Formula; Space group; Case; Functional; Remark; Result
tetragonal Fe4Pt3Ni; P4/mmm, tetragonal; -; PBEsol; -; "polycrystalline shear wave velocity 2.782 km/s; elastic-constant Debye temperature T_D 395.0 K"
triclinic MgBi4O8; P-1, triclinic; F on the O site (next to 3 Bi), 12.5% F; HSE06; -; "calculated largest energy gap near the Fermi level 2.449 eV; calculated ε(lowest unoccupied) − ε(highest occupied) 0.000 eV"
Rh2CoSb; I4/mmm; (100) surface, 3.9 Å film; r2SCAN; -; "DOS within ~0.2 eV of E_F 0.861 states/eV per atom; spin polarization near the Fermi level -21.33 %; maximum atom-resolved spin moment 2.201 μB"
Ba2CoB2O6; C2/m; (100) surface, 12.5 Å film; r2SCAN; not the ground state; electron affinity 1.76 eV